Computed values

monoclinic hafnium dioxide, lithium in an interstitial position complexed with nitrogen substituting for oxygen (Li_i–N_O), charge +1, spin 1/2, on the O site with 3 Hf at a mean 2.08 Å, about C1 symmetry
functional: DD-PBE0 on HSE06 geometries
remark: this charge is never the stable one
combined contribution of all hafnium atoms to the net spin magnetisation: 0.00 electrons
combined contribution of all lithium atoms to the net spin magnetisation: 0.00 electrons
combined contribution of all nitrogen atoms to the net spin magnetisation: 0.84 electrons
combined contribution of all oxygen atoms to the net spin magnetisation: 0.16 electrons

HZO [#7], tantalum substituting for hafnium (TaHf), polar orthorhombic phase, Hf and Zr in alternate (001) planes, charge -1, spin 1, about C1 symmetry
functional: PBEsol on HSE06 geometries
combined contribution of all hafnium atoms to the net spin magnetisation: 0.10 electrons
combined contribution of all oxygen atoms to the net spin magnetisation: 0.55 electrons
combined contribution of all tantalum atoms to the net spin magnetisation: 1.03 electrons
combined contribution of all zirconium atoms to the net spin magnetisation: 0.33 electrons